Task: estimate the DFT (r2SCAN) result for a Cd atom occupying an In lattice site in In2GaAlO6 [P-6m2, No. 187] (1 in 6) (remark: doubtful: it includes the strain energy of another functional's geometry).
Answer: substitutional energy 3.3 eV

Task: estimate the DFT-LDA result for an I atom occupying a Cl lattice site in K2O6BrCl [R3m, No. 160] (1 in 4) (remark: doubtful: it includes the strain energy of another functional's geometry).
Answer: substitutional energy 0.3 eV

Q: What does DFT (PBE) give for Mg substituting for Sb in GeSb2Te4 [R-3m] (1 in 8) (remark: doubtful: it includes the strain energy of another functional's geometry)?
A: The substitutional energy is -0.9 eV.

Q: What does LAK give for a Zr atom occupying a Ti lattice site in Hf2TiC3 [P-3m1, No. 164] (1 in 4) (remark: doubtful: it includes the strain energy of another functional's geometry)?
A: The substitutional energy is 0.0 eV.

Q: What does DFT-LDA give for a Ge atom occupying a Ga lattice site (site 1 of 3) in Ga3Al5N8 [Cm, No. 8] (1 in 6) (remark: doubtful)?
A: The substitutional energy is 2.8 eV.

Q: What does DFT (r2SCAN) give for a S atom occupying a N lattice site (site 2 of 2) in ScAl5N6 [C2/m, No. 12] (1 in 18)?
A: The substitutional energy is 5.4 eV.

Q: What does PBE+D3(BJ) give for As substituting for Se (next to 3 Bi) in MnBi2Se2Te2 [P1] (1 in 8)?
A: The substitutional energy is 1.0 eV.

Task: estimate the DFT (PBE) result for As substituting for Te in trigonal Te [P3121] (under +1.2% of biaxial strain in the (0001) plane, 1 in 27) (remark: doubtful: it includes the strain energy of another functional's geometry).
Answer: substitutional energy 0.2 eV

Q: What does revPBE give for an As atom occupying a S lattice site (5-fold site) in Ba2CuHgS4 [P4/mmm, No. 123] (1 in 16) (remark: doubtful: it includes the strain energy of another functional's geometry)?
A: The substitutional energy is 2.0 eV.

Task: estimate the DFT (PBE) result for Al substituting for Sn (site 2 of 2) in Ti2Sn2S7Se [P3m1] (1 in 6) (remark: doubtful: it includes the strain energy of another functional's geometry).
Answer: substitutional energy -0.7 eV

Task: estimate the SevenNet-0 (machine-learned potential) result for an As atom occupying a Se lattice site in WMoSe2Te2 [P-6m2, No. 187] (1 in 8) (remark: doubtful: it includes the strain energy of another functional's geometry).
Answer: substitutional energy 0.8 eV

Q: What does DFT (r2SCAN) give for a W atom occupying a Ti lattice site in Hf3TiAl2C2 [P3m1, No. 156] (1 in 4) (remark: doubtful)?
A: The substitutional energy is 0.9 eV.

Q: What does DFT (PBEsol) give for a Hg atom occupying an Au lattice site (next to 1 Au, 4 Cu and 5 In) in Au3CuIn2 [P4mm, No. 99] (1 in 12)?
A: The substitutional energy is 0.5 eV.

Q: What does PBE+rVV10L give for a Bi atom occupying a Se lattice site in beta-InSe (1 in 16) (remark: doubtful: it includes the strain energy of another functional's geometry)?
A: The substitutional energy is 2.0 eV.

Q: What does PBE+D3(BJ) give for Sb substituting for Ge (site 1 of 2) in GeSe2 [Fdd2] (1 in 12) (remark: doubtful: it includes the strain energy of another functional's geometry)?
A: The substitutional energy is 0.8 eV.

Task: estimate the PET-OMat-S (machine-learned potential) result for a Zn atom occupying a Cu lattice site (6-fold site) in Ba2NaAgCu2O4 [P-1, No. 2] (1 in 6).
Answer: substitutional energy 0.0 eV

Q: What does PET-OMat-S (machine-learned potential) give for a B atom occupying a C lattice site (site 3 of 6) in TaSi5C6 [P3m1, No. 156] (1 in 24)?
A: The substitutional energy is 1.8 eV.

Task: estimate the PBE+D3(BJ) result for Br substituting for S (next to 1 Cd and 3 Mg) in MgCdS2 [R3m] (1 in 14) (remark: doubtful: it includes the strain energy of another functional's geometry).
Answer: substitutional energy 1.5 eV

Task: estimate the PET-OMat-S (machine-learned potential) result for a N atom occupying a C lattice site (site 4 of 4) in SnSi5C4Ge2 [P3m1, No. 156] (1 in 12).
Answer: substitutional energy 0.0 eV

Task: estimate the DFT (PBEsol) result for a W atom occupying a Ti lattice site in delta-TiH2 (1 in 16).
Answer: substitutional energy 2.0 eV

Task: estimate the PET-OMat-S (machine-learned potential) result for an In atom occupying a Sn lattice site in SnSi5Ge6 [P3m1, No. 156] (1 in 4).
Answer: substitutional energy 0.2 eV

Q: What does SevenNet-l3i5 (machine-learned potential) give for a Pt atom occupying a Ni lattice site (site 2 of 2) in Co2Ni3Si10 [C2/m, No. 12] (1 in 6)?
A: The substitutional energy is -0.1 eV.

Task: estimate the PET-OMat-S+D3(BJ) (machine-learned potential) result for a Sc atom occupying a Ga lattice site (site 2 of 2) in MgGa2GeN4 [I-4, No. 82] (1 in 10).
Answer: substitutional energy -1.8 eV

Task: estimate the DFT (PBE) result for a Ga atom occupying a Si lattice site in ZrSi2 [Fddd, No. 70] (1 in 24).
Answer: substitutional energy 0.5 eV

Task: estimate the PET-MAD-S 1.6 (machine-learned potential) result for a N atom occupying a C lattice site in TiMoC [P3m1, No. 156] (1 in 9).
Answer: substitutional energy -1.2 eV

Task: estimate the DFT (PBEsol) result for B substituting for C in ZrTaC2 [R-3m] (1 in 14).
Answer: substitutional energy 0.5 eV

Task: estimate the DFT (r2SCAN) result for Sn substituting for Al (next to 8 Al, 3 Hf and 1 Nb) in HfNbAl6 [C2/m] (1 in 18) (remark: doubtful: it includes the strain energy of another functional's geometry).
Answer: substitutional energy 0.6 eV

Q: What does DFT (r2SCAN) give for Hf substituting for Ti (site 2 of 2) in LiTi3S6 [P-3m1] (1 in 9) (remark: doubtful: it includes the strain energy of another functional's geometry)?
A: The substitutional energy is -0.7 eV.

Task: estimate the DFT (PBE) result for a Hf atom occupying a Mo lattice site (site 1 of 2) in TaNbMo2P4 [Amm2, No. 38] (1 in 6) (remark: doubtful: it relaxed to a cell whose proportions differ from the given one's by over 8%).
Answer: substitutional energy -1.2 eV

Task: estimate the SevenNet-l3i5 (machine-learned potential) result for a Cl atom occupying an O lattice site (next to 3 Mg and 2 Zn) in MgZnO2 [P-6m2, No. 187] (1 in 16).
Answer: substitutional energy 3.7 eV

Q: What does DFT-LDA give for Pb substituting for Sn in Au2AgSn [P-6m2] (1 in 8)?
A: The substitutional energy is 0.3 eV.

Task: estimate the DFT (r2SCAN) result for O substituting for N (next to 3 Ta and 3 W) in TiTaWN3 [P3m1] (1 in 12).
Answer: substitutional energy -0.1 eV